hydrogen interstitial (H_i) in amorphous Ga-Zn oxide with Ga:Zn = 5:1, site average, O bonded to 2×Ga + 1×Zn | r²SCAN (remark: a learned potential made the glass; not checked against measurements) | relative site energy versus the average O site (q = +1): -0.10 eV
oxygen vacancy in amorphous InGaZnO4 (cooling rate 270 K/ps), site average, O bonded to 2×In + 2×Ga | r²SCAN (remark: a learned potential made the glass; not checked against measurements) | relative site energy versus the average O site (q = +2): 0.06 eV
interstitial hydrogen in amorphous indium gallium zinc oxide (In:Ga:Zn = 1:2:1), site average, O bonded to 2×Ga + 2×Zn | r²SCAN (remark: a learned potential made the glass; not checked against measurements) | relative site energy versus the average O site (q = +1): 0.18 eV
hydrogen interstitial (H_i) in amorphous Ga-Zn oxide with Ga:Zn = 2:1, O-site average, CN(O–Ga) = 2 | r²SCAN (remark: a learned potential made the glass; not checked against measurements) | relative site energy versus the average O site (q = +1): -0.36 eV
an O vacancy in amorphous In-Ga-Zn oxide (In:Ga:Zn = 2:1:1), mean over O sites bonded to 2 In + 2 Ga | r²SCAN (remark: a learned potential made the glass; not checked against measurements) | relative site energy versus the average O site (q = +2): 0.04 eV
an O vacancy in amorphous In-Ga-Zn oxide (In:Ga:Zn = 1:1:4), mean over O sites bonded to 2 In + 1 Ga + 1 Zn | r²SCAN (remark: a learned potential made the glass; not checked against measurements) | relative site energy versus the average O site (q = +2): 0.00 eV
interstitial H in amorphous In-Ga-Zn oxide (In:Ga:Zn = 3:1:1), mean over O sites bonded to 4 In | r²SCAN (remark: a learned potential made the glass; not checked against measurements) | relative site energy versus the average O site (q = +1): 0.12 eV
interstitial H in amorphous In-Zn oxide (In:Zn = 1:5), mean over O sites bonded to 1 In + 2 Zn | r²SCAN (remark: a learned potential made the glass; not checked against measurements) | relative site energy versus the average O site (q = +1): -0.25 eV
O-vacancy defect in an a-In-Zn-O film composition of In:Zn = 1:1 (atomic), O-site average, CN(O–In) = 4 | r²SCAN (remark: a learned potential made the glass; not checked against measurements) | relative site energy versus the average O site (q = +2): -0.06 eV
interstitial hydrogen in amorphous indium gallium zinc oxide (In:Ga:Zn = 2:3:1), site average, O bonded to 2×In + 2×Zn | r²SCAN (remark: a learned potential made the glass; not checked against measurements) | relative site energy versus the average O site (q = +1): -0.18 eV
interstitial hydrogen in amorphous indium gallium zinc oxide (In:Ga:Zn = 5:1:6), averaged over oxygen sites bound to 1 indium, 1 gallium and 1 zinc atoms | r²SCAN (remark: a learned potential made the glass; not checked against measurements) | relative site energy versus the average O site (q = +1): -0.03 eV
hydrogen interstitial (H_i) in amorphous Ga-Zn oxide with Ga:Zn = 1:1, site average, O bonded to 2×Ga + 1×Zn | r²SCAN (remark: a learned potential made the glass; not checked against measurements) | relative site energy versus the average O site (q = +1): 0.01 eV
hydrogen interstitial (H_i) in amorphous In-Ga oxide with In:Ga = 1:5, site average, O bonded to 1×In + 3×Ga | r²SCAN (remark: a learned potential made the glass; not checked against measurements) | relative site energy versus the average O site (q = +1): 0.21 eV
interstitial hydrogen in amorphous indium gallium zinc oxide (In:Ga:Zn = 4:1:1), averaged over oxygen sites bound to 1 indium, 1 gallium and 1 zinc atoms | r²SCAN (remark: a learned potential made the glass; not checked against measurements) | relative site energy versus the average O site (q = +1): -0.07 eV
an O vacancy in amorphous In-Ga-Zn oxide (In:Ga:Zn = 4:2:3), mean over O sites bonded to 2 In + 1 Zn | r²SCAN (remark: a learned potential made the glass; not checked against measurements) | relative site energy versus the average O site (q = +2): -0.09 eV
O-vacancy defect in an a-Ga-Zn-O film composition of Ga:Zn = 1:2 (atomic), site average, O bonded to 2×Ga + 2×Zn | r²SCAN (remark: a learned potential made the glass; not checked against measurements) | relative site energy versus the average O site (q = +2): -0.08 eV
hydrogen interstitial (H_i) in amorphous In-Zn oxide with In:Zn = 1:3, site average, O bonded to 2×In + 1×Zn | r²SCAN (remark: a learned potential made the glass; not checked against measurements) | relative site energy versus the average O site (q = +1): -0.22 eV
an O vacancy in amorphous In-Ga-Zn oxide (In:Ga:Zn = 2:1:3), mean over O sites bonded to 1 Ga + 2 Zn | r²SCAN (remark: a learned potential made the glass; not checked against measurements) | relative site energy versus the average O site (q = +2): 0.32 eV
O-vacancy defect in a-In-Ga-Zn-O of metal composition In:Ga:Zn = 1:3:6 (atomic), averaged over oxygen sites bound to 1 indium, 1 gallium and 1 zinc atoms | r²SCAN (remark: a learned potential made the glass; not checked against measurements) | relative site energy versus the average O site (q = +2): -0.09 eV